DFT results

- Nb5Mo4Cu (space group P4/mmm), neutral Mo vacancy (8-fold site), 40-atom cell: PBEsol electronic density of states near the Fermi level (within about 0.4 eV) 0.836 states/eV per atom
- tetragonal As1 S1 U1 (space group P4/nmm, no. 129): rVV10 electronic density of states near the Fermi level (within about 0.4 eV) 1.424 states/eV per atom, spin polarization near EF 72.59 %, highest spin moment of any atom 1.941 μB [experiment: ordered moment = 1.2 μB (ZrSiS type, for U)]
- orthorhombic Ca2 Ge3 Mn1 Ni4 (space group C222, no. 21): PBEsol (remark: not the ground state) electronic density of states near the Fermi level (within about 0.4 eV) 0.710 states/eV per atom, spin polarization near EF -4.60 %, highest spin moment of any atom 3.302 μB
- SrMgInAl2 (space group Imm2), neutral Al-on-Mg antisite, 25-atom cell: r2SCAN electronic density of states near the Fermi level (within about 0.4 eV) 0.253 states/eV per atom
- tetragonal Ge1 La2 Ru2 Si1 (space group P4mm, no. 99), Pb_Si defect, site fraction 1/4: vdW-DF2 (remark: doubtful: it includes the strain energy of another functional's geometry) substitution energy 1.41 eV
- cubic In3 Se4 (space group P-43m, no. 215), S_Se defect, site fraction 1/16: optPBE-vdW (remark: doubtful: it includes the strain energy of another functional's geometry) substitution energy -0.19 eV
- K2HgSeTe (space group P21/m), (010) surface, 9.1 Å film: PBEsol IP 4.71 eV
- K2BaMo2O8 (space group R-3m), Nb substituting for Mo, 1 in 4: r2SCAN net spin magnetic moment per cell 1 μB, highest spin moment of any atom 0.270 μB
- hexagonal In3 Ni1 Rh2 Y3 (space group P-62m, no. 189): HSE06 computed band gap 0.00 eV
- (100)-oriented orthorhombic Pd2 Sb1 Sr1 surface (space group Pnma, no. 62), slab thickness = 7.8 Å: HSE06 E_vac − EF 4.17 eV
- orthorhombic Mo3 Re1 S6 Te2 (space group Pmm2, no. 25), Cl_S defect (site 2 of 3), 16.7% Cl doping: r2SCAN+D3(BJ) electronic density of states near the Fermi level (within about 0.4 eV) 0.238 states/eV per atom
- orthorhombic B6 Ca1 V2 (space group Immm, no. 71): PBEsol bulk elastic modulus 209 GPa
- cubic Al1 O1 Sr3 (space group Pm-3m, no. 221), Cl_O defect, site fraction 1/8: MACE-MPA-0 (machine-learned potential) substitution energy 2.96 eV
- (110)-oriented tetragonal Fe1 Pd1 Zr2 surface (space group P4/mmm, no. 123), slab thickness = 4.5 Å: PBEsol computed band gap 0.00 eV
- Y2Rh3Si (space group R-3m): PBEsol electronic density of states near the Fermi level (within about 0.4 eV) 0.508 states/eV per atom
- monoclinic S2 Se1 Si1 Y4 (space group P2/m, no. 10), v_Se^0 defect, vs. pure elements, 32 atoms/cell: r2SCAN formation energy 4.55 eV